{"formula": "the reaction SiOC(CH3)(CHC(CH3)(O))* → acac* + Si* on Pt(111)", "case": "acac: acetylacetonate", "xc": "harmonic transition-state theory on optB88-vdW//rev-vdW-DF2", "remark": "the same calculation in rev-vdW-DF2 missed its lab check on barriers", "log10 k_f(200 °C) in s⁻¹": 4.5, "log10 k_f(300 °C) in s⁻¹": 6.2, "log10 k_f(400 °C) in s⁻¹": 7.3, "base-10 logarithm of the per-site reverse rate constant in s⁻¹ at 300 °C and unit coverages": 12.1}
{"formula": "an O dangling bond (backed by one Si) with added H near the interface of amorphous SiO2 on monolayer MoS2", "case": "0.7 Å into the amorphous SiO2 from interface 2", "xc": "HSE06+D3(BJ)", "remark": "one site in one model; includes a wider rearrangement of the stack; a lower structure may be missing; this method missed its lab check", "binding energy (positive if bound) relative to interstitial H 5.1 Å into the amorphous SiO2 (Fermi level at mid-gap of monolayer MoS2) [eV]": 3.36, "binding energy (positive if bound) relative to interstitial H 5.1 Å into the amorphous SiO2 (Fermi level at the CBM of monolayer MoS2) [eV]": 2.91}